{"compound": "amorphous Si₄₀C₄₄H₆₀ (SiC:H, [H] = 42 at.%)", "system": "reaction Si-CH3 + H2O → Si-OH + CH4 of one molecule with one Si-CH3 bond, at one 1.88 Å bond taken as typical, where the attacked silicon bonds to 1 H and 3 C and the departing carbon to 3 H and 1 Si, making angles of 109°, 111° and 115° with the bond", "method": "r²SCAN+rVV10", "remark": "barely checked against measurements; the glass is a bond-switching model; probably about 0.2 eV too low, to judge by coupled cluster on molecules", "reaction barrier measured from the free molecule and the empty glass [eV]": 2.32, "activation energy relative to the molecule's lowest-energy state next to the bond [eV]": 2.30}
{"compound": "Cu₂O(100) slab with 5.6 bridge-bonded OH per nm² (native Cu oxide model)", "system": "reaction Ru(tmm)(CO)3 → Ru(tmm)(CO)2* + CO (Ru(tmm)(CO)3 = tricarbonyl(trimethylenemethane)ruthenium) at a full inhibitor layer of butanethiol (bound by BuSH + OH* → C4H9S* + H2O; 5.6 per nm²), less one molecule per cell,, 1.43 nm² surface unit cell", "method": "r²SCAN+rVV10", "remark": "not checked against measurements; from a constrained structure, not a true saddle", "apparent activation energy relative to the separated reactants [eV]": 3.24, "barrier height measured from the adsorbed state [eV]": 3.78, "ΔETS = ETS(with inhibitor) − ETS(without inhibitor), best site on each surface [eV]": 2.77}
{"compound": "bare tungsten(110)", "system": "reaction HfCp(NMe2)3 → C11H22HfN3* + H* (by C-H scission; HfCp(NMe2)3 = (cyclopentadienyl)tris(dimethylamido)hafnium) at a full inhibitor layer of diethyl sulfide (bound by Et2S → C2H5S* + C2H5*; 2.7 per nm²), 1.48 nm² surface unit cell", "method": "r²SCAN+rVV10", "remark": "not checked against measurements; the inhibitors move aside, over an unknown barrier", "apparent activation energy relative to the separated reactants [eV]": 0.79, "barrier height measured from the adsorbed state [eV]": 1.57, "ΔETS = ETS(with inhibitor) − ETS(without inhibitor), best site on each surface [eV]": 4.00, "reaction energy from the separated reactants to the adsorbed products [eV]": 0.45}
{"compound": "TiN(111), with a full layer of O in the places of the next N, and H on one O in three", "system": "reaction O-H* + MoO2Br2 → O-MoOBr2(OH)*, 0.93 nm² cell", "method": "r²SCAN+rVV10", "remark": "this method missed its lab check on barriers", "apparent activation energy relative to the separated reactants [eV]": -1.26}
{"compound": "Si₀.₅Ge₀.₅(100)-(2×1), with one Cl on each dimer atom", "system": "etch step (*Si)2GeCl2 + Cl(g) → (*Si)GeCl3 + *Si• (Cl• breaking the Ge-Si back bond, from the Ge side; once the site has reacted with 1 Cl2), initial Ge site coordination: 2 Cl at 2.14/2.24 Å + 2 Si at 2.37/2.46 Å, A_cell = 1.22 nm²", "method": "HSE06-D3(BJ)//r²SCAN+rVV10", "remark": "this method missed its lab check on barriers; includes the strain of a crowded layer; its electronic state is in doubt; one random arrangement of the alloy; semilocal DFT tends to lower or remove radicals' barriers; the etchant has already bound at the start; the path was followed in a higher electronic state; the saddle may be that of another motion; without the halogen atom's spin-orbit coupling", "ETS relative to the separated reactants [eV]": -0.94}
{"compound": "α-cristobalite SiO₂ cut along the (101) plane and hydroxylated to 4.9 Q³ Si–OH groups per nm²", "system": "etch step (*O)3SiF + HCl(g) + H2O(g) → (*O)2SiClF + *OH + H2O(g) (HCl breaking the Si-O back bond, with H2O as the proton's relay), 1.63 nm² supercell", "method": "r²SCAN+rVV10", "remark": "this method missed its lab check on barriers", "ETS (relative to separated reactants) [eV]": 0.46, "reverse barrier from the adsorbed products [eV]": 0.27}
{"compound": "a-Al₂O₃ with a surface OH coverage of 7.2 per nm²", "system": "reaction O-H* + SiMe2(nOct)(NMe2) → O-SiMe2(nOct)* + HNMe2 (SiMe2(nOct)(NMe2) = (dimethylamino)dimethyl(octyl)silane), 2.22 nm² surface unit cell", "method": "ωB97M-V//r²SCAN+rVV10", "remark": "r2SCAN+rVV10 missed its lab check on barriers; a lower path may exist; one patch of a glass that a learned potential made; the slab has a lower form", "apparent activation energy relative to the separated reactants [eV]": -0.62}
{"compound": "model ruthenium native oxide, disordered RuO₂ on Ru(0001), OH density 3.8 per nm²", "system": "reaction O-H* + WF6 → O-WF5* + HF, 1.57 nm² surface unit cell", "method": "r²SCAN+rVV10", "remark": "this method missed its lab check on barriers; a lower path may exist; one patch of a glass that a learned potential made", "apparent activation energy relative to the separated reactants [eV]": -0.23}